{"formula": "CuTi32C12N16", "sg": "R32, No. 155", "case": "NM calculation", "xc": "DFT-r2SCAN", "ρ [g/cc]": 5.11, "cohesive energy of the solid [eV atom⁻¹]": 6.74, "electronic density of states at the Fermi level N(EF) [per eV per atom]": 0.30}
{"formula": "HfNbS4", "sg": "P2/m", "case": "(001) surface", "xc": "r2SCAN+rVV10", "work function φ [eV]": 5.5}
{"formula": "Al3LiNa6Ge2O12", "sg": "Pc, No. 7", "xc": "DFT-r2SCAN", "cell volume per atom [A^3/atom]": 13}
{"formula": "InZn4Cd11PTe15", "sg": "Cm, No. 8", "case": "(11-1) face", "xc": "DFT-r2SCAN", "specific surface energy [J m-2]": 0.3}
{"formula": "AlFeIr2", "sg": "Fm-3m, No. 225", "xc": "DFT-r2SCAN", "net magnetic moment μ [μ_B/atom]": 1.1}
{"formula": "Sn6Au6Li11K", "sg": "P-3m1, No. 164", "xc": "r2SCAN+rVV10, with faces that a learned potential relaxed and DFT didn't", "E_form of a 5 nm particle from MLFF-relaxed slabs not re-relaxed in DFT [eV atom⁻¹]": -0.360}
{"formula": "Ca4Ru6O19", "sg": "I23", "xc": "DFT-r2SCAN", "theoretical E_gap [eV]": 0.6}
{"formula": "LaPaB4C2", "sg": "R-3m", "case": "(0001) surface", "xc": "DFT-r2SCAN", "work function φ [eV]": 2.6}
{"formula": "CoMn", "sg": "P4/mmm, No. 123", "xc": "DFT-r2SCAN", "bulk elastic modulus [GPa]": 136}
{"formula": "Be5Pd2Rh4", "sg": "I4/mmm, No. 139", "xc": "DFT-r2SCAN", "formation enthalpy [eV atom⁻¹]": -0.6}
{"formula": "bixbyite lanthanum oxide", "xc": "DFT-r2SCAN", "αV/3 at room temperature (r2SCAN, full QHA) [ppm/K]": 7.8, "absolute ratio of negative- to positive-Grüneisen mode contributions to thermal expansion at room temperature, calculated with r²SCAN [%]": 4, "observed": "La2O3 (P-3m1): linear thermal expansion coefficient = 11.9 10⁻⁶/K (298 to 1053 K)"}
{"formula": "Sn2Ir3Sc", "sg": "P6/mmm, No. 191", "xc": "DFT-r2SCAN", "bulk elastic modulus [GPa]": 173}
{"formula": "BeHg2F4", "sg": "P2/c, No. 13", "xc": "DFT-r2SCAN", "formation enthalpy [eV atom⁻¹]": -2.3}
{"formula": "cubic perovskite strontium metasilicate", "xc": "DFT-r2SCAN", "hole self-trapping energy [eV]": 0.31, "self-trapped hole level depth [eV]": 1.16}
{"formula": "Be2Ta3Si", "sg": "Cmcm, No. 63", "case": "(112) face", "xc": "DFT-r2SCAN", "specific surface energy [J m-2]": 3.2}
{"formula": "Mo2MnSi2", "sg": "P4/mbm", "case": "(211) surface, slab: large", "xc": "DFT-r2SCAN", "ΔE_C* (r2SCAN) [eV]": 1.79, "ΔE_O* (r2SCAN) [eV]": -1.15, "r2SCAN adsorption energy of C relative to that of O [eV]": 2.94}
{"formula": "Ni8Co3Mo", "sg": "R-3m, No. 166", "case": "(0001) face, slab: large", "xc": "RPBE", "oxygen adsorption energy calculated with the RPBE functional [eV]": 0.35}
{"formula": "Pd4Rh3Mn2Mg4Ba2", "sg": "Cm, No. 8", "xc": "r2SCAN+rVV10", "formation enthalpy [eV atom⁻¹]": -0.5}
{"formula": "CoCaAs2O7", "sg": "P21/c, No. 14", "xc": "r2SCAN+U", "formation enthalpy [eV atom⁻¹]": -1.9}
{"formula": "Ti3Sc5N8", "sg": "R-3m, No. 166", "case": "(01-12) face", "xc": "the study of adsorption in HSE06 (starting from r2SCAN's structures)", "remark": "on one of two sides that nearly tie", "oxygen adsorption energy calculated with the HSE06 hybrid functional [eV]": 0.19}
{"formula": "Nb3HfC3", "sg": "Pm-3m, No. 221", "xc": "DFT-r2SCAN", "bulk elastic modulus [GPa]": 260}
{"formula": "Sn2Sr5P6", "sg": "Pbam, No. 55", "xc": "DFT-r2SCAN", "ρ [g/cc]": 4.05, "energy relative to competing phases [meV per atom]": 0, "cohesive energy of the solid [eV atom⁻¹]": 3.79}
{"formula": "AgDyS2", "sg": "R-3m, No. 166", "xc": "DFT-HSE06", "formation enthalpy [eV atom⁻¹]": -1.5}
{"formula": "ScTlSiSeS3", "sg": "P21, No. 4", "xc": "DFT-r2SCAN", "shear modulus [GPa]": 15, "tensile modulus [GPa]": 38}
{"formula": "NaLaCdTeO6", "sg": "Pc", "xc": "HSEsol", "net magnetic moment μ [μ_B/atom]": 0.0}
{"formula": "InTh3N", "sg": "Pm-3m, No. 221", "xc": "DFT-r2SCAN", "net magnetic moment μ [μ_B/atom]": 0.0}
{"formula": "NiPtSi2", "sg": "Pmc21", "xc": "DFT-r2SCAN", "cell volume per atom [A^3/atom]": 13}
{"formula": "Ga26ZnN27", "sg": "F-43m, No. 216", "case": "neutral vacant nitrogen site", "xc": "DFT-r2SCAN", "vacancy-induced Δμ_tot [μ_B]": 0.00}
{"formula": "wurtzite aluminum phosphide", "sg": "P63mc, No. 186", "xc": "a fit to the RPA's screening (on r2SCAN's bands)", "range-separation parameter [Å⁻¹]": 1.21}
{"formula": "GeSi7", "sg": "I-42m", "xc": "DFT-HSE06", "cell volume per atom [A^3/atom]": 20}
{"formula": "InAgSeS", "sg": "I212121, No. 24", "xc": "r2SCANh", "theoretical smallest direct gap [eV]": 1.25, "ρ [g/cc]": 5.30, "energy relative to competing phases [meV per atom]": 3}
{"formula": "GaMg15Te16", "sg": "C2/m, No. 12", "xc": "DFT-r2SCAN", "bulk elastic modulus [GPa]": 31}